First-principles data

Crystal & Space group & System & Functional & On-site force constant (stiffest axis, with all other atoms held) [eV/Å²] & On-site force constant (middle axis, with all other atoms held) [eV/Å²] & On-site force constant (softest axis, with all other atoms held) [eV/Å²] \\
\hline
4H-SiC & P6_3mc, No. 186 & B_C–F_i, 4H polytype, charge +2, Cs symmetry, atom: the defect's B, with 1 F and 2 Si as neighbours & r²SCAN & 34.0 & 32.1 & 6.22 \\
AlN & - & B_Al–Vac_Al, charge -1, C1 symmetry, atom: the defect's B, with 4 N as neighbours & r²SCAN & 20.1 & 15.8 & 12.5 \\
GaAs & - & B_Ga–Cu_Ga, charge -2, Cs symmetry, atom: the defect's B, with 4 As as neighbours & r²SCAN & 10.1 & 8.66 & 8.32 \\